First-principles data

formula, symmetry, functional, result
monoclinic CaN₂, C2/c, r2SCAN, plasma frequency ω_p 2.53 eV; Fermi-surface rms average of v_F 4.37 ×10⁵ m/s; ρ_0 × λ 38.0 ×10⁻¹⁶ Ω m²; lowest free-carrier plasma energy 0.58 eV; maximum Drude plasma frequency 3.64 eV; ρ_0λ along the best axis 19.2 ×10⁻¹⁶ Ω m²
CaCu2ZnSi, Imm2, r2SCAN, reflectance dip wavelength 620 nm; reflectivity at the dip 57 %
monoclinic Al₂Ca₈Zn, C2/m, r2SCAN, C46 0.6 GPa
Cs3Rh2H9, P63/mmc, r2SCAN, V/N 18.8 Å³ per atom